Simulation summary

PBEsol with a finer k-mesh on r²SCAN+rVV10 geometries gives a shorted FeCAP made of (001)-oriented Pca21 Hf0.5Zr0.5O2 and (111)-oriented, titanium-terminated TiN electrodes (8 cation planes thick, ordered alloy, rock-salt TiN strained to fit the film, abrupt single-domain model, polarization counted from cubic fluorite, with 1/2 N added for each outermost cation at its top interface) (remark: not checked against measurements) an energy difference between polarization states (up minus down) of 0.01 J/m2. r²SCAN+rVV10 predicts that a shorted capacitor of tetragonal (P4mm) BaTiO3 (001) between TiN(001) electrodes (16 cation planes thick, ending in TiO2 below and BaO above, rock-salt TiN strained to fit the film, abrupt single-domain model) (remark: not checked against measurements; the electrode is strained by up to 6.1%) has an energy difference between polarization states (up minus down) of 1.01 J/m2. spin-polarized r²SCAN+rVV10 on geometries relaxed without spin gives a short-circuited capacitor of tetragonal P4mm BaTiO3(001) with Ru-terminated RuAl(001) electrodes (16 cation planes thick, ending in TiO2 below and BaO above, CsCl-type RuAl strained to fit the film, abrupt single-domain model) (remark: not checked against measurements; the electrode is strained by up to 5.9%) an energy difference between polarization states (up minus down) of 0.10 J/m2. PBEsol with a finer k-mesh on r²SCAN+rVV10 geometries predicts that a short-circuited SrRuO3/BaTiO3/SrRuO3 (001) capacitor with a tetragonal P4mm film and RuO2-terminated electrodes (17 cation planes thick, ending in BaO, cubic perovskite SrRuO3 strained to fit the film, abrupt single-domain model, with Sr in place of all the outermost cations at its top interface) (remark: not checked against measurements) has an energy difference between polarization states (up minus down) of -0.02 J/m2. PBEsol with a finer k-mesh on r²SCAN+rVV10 geometries gives a shorted capacitor of tetragonal (P4mm) PbTiO3 (001) between Pt(001) electrodes (17 cation planes thick, ending in PbO, fcc Pt strained to fit the film, single domain, with Ba in place of all the outermost cations at its top interface) (remark: not checked against measurements; an interface reacted) an energy difference between polarization states (up minus down) of 0.06 J/m2. LDA on r²SCAN+rVV10 geometries predicts that a short-circuited capacitor of tetragonal P4mm BaTiO3(001) with Co-terminated CoAl(001) electrodes (16 cation planes thick, ending in TiO2 below and BaO above, CsCl-type CoAl strained to fit the film, abrupt single-domain model) (remark: not checked against measurements) has an energy difference between polarization states (up minus down) of 0.06 J/m2. r²SCAN+rVV10 predicts that a tetragonal P4mm BaTiO3(001) slab between two TiC(001) contacts held at the same potential (16 cation planes thick, ending in TiO2 below and BaO above, rock-salt TiC strained to fit the film, abrupt single-domain model) (remark: not checked against measurements; the electrode is strained by up to 8.2%) has an energy difference between polarization states (up minus down) of 0.50 J/m2. PBEsol with a finer k-mesh on r²SCAN+rVV10 geometries predicts that an orthorhombic (Pca2_1) Hf0.5Zr0.5O2(001) ferroelectric capacitor with W(110) electrodes at zero bias (8 cation planes thick, ordered alloy, bcc W strained to fit the film, abrupt single-domain model, polarization counted from cubic fluorite, with Ta in place of all the outermost cations and 1/2 O added for each outermost cation at its top interface) (remark: not checked against measurements) has an energy difference between polarization states (up minus down) of -0.35 J/m2. PBEsol with a finer k-mesh on r²SCAN+rVV10 geometries gives an orthorhombic (Pca2_1) Hf0.5Zr0.5O2(001) ferroelectric capacitor with Mo(110) electrodes at zero bias (8 cation planes thick, ordered alloy, bcc Mo strained to fit the film, abrupt single-domain model, polarization counted from cubic fluorite, with 1/2 O removed for each outermost cation at its top interface) (remark: not checked against measurements) an energy difference between polarization states (up minus down) of 0.15 J/m2. r²SCAN+rVV10 gives a shorted capacitor of tetragonal (P4mm) PbTiO3 (001) between Pd(001) electrodes (16 cation planes thick, ending in TiO2 below and PbO above, fcc Pd strained to fit the film, abrupt single-domain model) (remark: not checked against measurements) an energy difference between polarization states (up minus down) of -0.91 J/m2.